Calculated properties

r2SCAN+rVV10 run on initially unmodified, bare monoclinic HfO2(-111) in which 3.1 O per square nanometre have each given way to 2 F, reaction O(surface) + F2(g) → 2 F(surface) + 1/2 O2(g), 1.31 nm² cell (remark: not checked against measurements) finished: mean reaction energy between zero coverage and this coverage = -5.53 eV
r2SCAN+rVV10 run on free-standing (011) slab of polar orthorhombic (Pca21) Hf0.5Zr0.5O2 with 8 cation layers, polar axis c, Hf and Zr in alternate planes, with 3 × (O replaced by NH) on each face per 37 Å² cell (remark: not checked against measurements; it may have no barrier to the lower form; only metastable) finished: cation sublattice layer spacing L7–L8 (L1 at the positive face of the polarization P) = 1.577 Å
HSE06 run on N on O's site in amorphous In-Zn oxide (In:Zn = 1:5), at an O site originally bonded to Zn at 2.08 Å, Zn at 2.08 Å, In at 2.20 Å, In at 2.31 Å, Fermi level at the conduction band minimum, against ½N2 and ½O2 (remark: a learned potential made the glass; not checked against measurements, and a related check on crystals missed; one site in one model) finished: formation energy of the defect in the +1 charge state = 5.28 eV, formation energy of the defect in the -1 charge state = 3.83 eV
HSE06 ΔSCF on r2SCAN+rVV10 geometries run on Si0.5Ge0.5(100)-(2×1), with one H on each dimer atom, F atom (in F4S, which has no bond to the surface; bonded to S; F-S 1.56 Å; one of 2 alike) of reacted SF6 (split into F4S (with no bond to the surface) and 2 × F (on Si)), coverage 0.82 per nm² (remark: not checked against measurements; one random arrangement of the alloy; other products may be lower; less sure, as electrons probably drifted into a level that the hole pulls down; a charge-transfer final state, so the main line may lie higher) finished: ΔBE(F 1s) vs. F bonded to S in SF6(g) = -2.02 eV
r2SCAN ΔSCF on HSE06 geometries run on amorphous ZrO2 film on amorphous Al2O3, O atom (bonded to 1 Al at 1.84 Å and 3 Zr at 2.06 to 2.65 Å; 2.4 Å from the defect's centre; 0.6 Å into the amorphous ZrO2 from the interface) at an O vacancy (charge 0; 1.7 Å into the amorphous ZrO2 from the interface) in a stack (remark: atoms' shifts narrowly missed their lab check; one small model of the interface) finished: O 1s BE shift vs. the same atom without the defect = -0.08 eV
HISS run on diamond cubic Si (space group Fd-3m), interstitial Fe, net spin 3 μB at charge +1 and 2 μB at charge 0 (remark: this level is far from its measurements) finished: ΔQ (+1/0) = 1.09 amu^½ Å, ΔR_max between charge states +1 and 0 = 0.11 Å
LAK on r2SCAN geometries run on amorphous InGaZnO4 (cooled at 270 K/ps), O atom (bonded to 1 In, 1 Ga and 1 Zn at 1.83 to 2.18 Å), defect-free, quenched sample 7 (remark: such values missed their lab check; a learned potential made the glass) finished: ¹⁷O quadrupole coupling C_Q (eQV_zz/h) = -3.45 MHz
transition-state theory on r2SCAN+rVV10 (no better than guessing on published processes) run on bare C54-TiSi2(001) versus amorphous HfO2 with 6.7 OH per nm², initial uptake of tetrakis(dimethylamido)hafnium after the inhibitor trimethoxy(propyl)silane (100 Pa; a layer with a one-molecule gap in each cell wherever it stays), precursor at 10 Pa (remark: this method missed its lab check on sticking probabilities; first steps on ideal surfaces, not a film's selectivity; one patch of a glass that a learned potential made; the limits are for a further step that takes 1 s or no time; the slab has a lower form; this approach missed its lab check on selectivity; uptake on TiSi2(001) is rough) finished: lower-bound estimate of the decadic logarithm of the uptake-rate ratio of TiSi2(001) to HfO2 at 150 °C = 4.1, upper bound on log10(r_TiSi2(001)/r_HfO2) at 150 °C = 11.6
rev-vdW-DF2//r2SCAN+rVV10 run on bare Mo(100) following sulfur adsorption, 15.2 × 10¹⁴ cm⁻² S added, 0.79 nm² cell (remark: a rebuilt layer, which a real surface needn't reach; r2SCAN+rVV10 missed its lab check on level shifts; r2SCAN+rVV10's magnetism here may be an artefact) finished: surface work function = 5.30 eV, change in work function from the unmodified surface = 0.94 eV
r2SCAN+rVV10 run on amorphous SiO2 with 4.1 OH per nm², reaction O-H* + MoCl5 → O-MoCl4* + HCl at a full inhibitor layer of trimethoxy(phenyl)silane (bound by SiPh(OMe)3 + H* → SiC8H11O2* + CH4O; 2.1 per nm²), less one molecule per cell,, 1.45 nm² cell (remark: one patch of a glass that a learned potential made; the reference layer relaxed to a lower form; the slab has a lower form) finished: r‡(H–Cl) for the reacting atoms = 1.46 Å, r‡(Mo–O) for the reacting atoms = 1.97 Å, r‡(O–H) for the reacting atoms = 1.33 Å, r‡(Mo–Cl) for the reacting atoms = 2.66 Å
optB88-vdW//rev-vdW-DF2 run on the reaction WO2Cl* → WO2* + Cl* on W(110) (remark: this method puts whole depositions too far uphill) finished: reaction energy with each species adsorbed separately = -0.50 eV
r2SCAN+rVV10 run on amorphous Si3N4 surface with 4.3 F/nm² and 4.3 NH/nm², etch step (*N)SiF3 + HCl(g) → *NH + SiClF3(g) (HCl breaking the last Si-N back bond; once the site has reacted with 2 HF), at the Si that starts bonded to F at 1.57, F at 1.57, F at 1.58 and N at 1.68 Å, whose 1.68 Å bond breaks, 1.16 nm² cell (remark: its edge-sharing tetrahedra may be unusually reactive; one patch of a glass that a learned potential made; one site of one small amorphous model; the reference surface relaxed to a lower form; the surface is metastable, as it has a lower form) finished: slab HOMO energy vs. vacuum after reaction, with any gas-phase product removed = -5.73 eV, vacuum-aligned lowest unoccupied level of the product slab, free of gaseous products = -1.52 eV, change in outward dipole moment per cell after the reaction step and removal of any gaseous product, relative to the surface before the step = 0.42 e Å
r2SCAN+rVV10 run on Ir_4/TaC(100) (clean surface), unreacted with the surface (remark: this method missed its lab check) finished: energy of the heaped or upright form less the flat-lying form = 0.44 eV
LAK run on SrMgIn3 (space group I-4m2), r2SCAN structure finished: areal ballistic conductance for transport normal to the (001) plane = 0.204 ×10¹⁵ S/m², areal ballistic conductance for transport normal to the (100) plane = 0.326 ×10¹⁵ S/m², areal ballistic conductance for transport normal to the (110) plane = 0.353 ×10¹⁵ S/m², areal ballistic conductance for transport normal to the (101) plane = 0.314 ×10¹⁵ S/m², areal ballistic conductance for transport normal to the (111) plane = 0.343 ×10¹⁵ S/m²
r²SCAN run on Al (space group Fm-3m), free-standing 2.11 nm diameter [100] nanowire, 88 atoms per repeat, 300 K, current along the wire, by projection on atomic spheres (remark: the k-mesh may miscount a channel) finished: ballistic conductance projected onto the under-coordinated atoms, normalised to the total = 44.0 %
r2SCAN-D4//ωB97X-D3(BJ) run on gas-phase dissociative ionization e⁻ + InMe(nBu) → InMe⁺ + nBu + 2 e⁻ (remark: not checked against measurements) finished: 0 K thermochemical threshold energy = 8.15 eV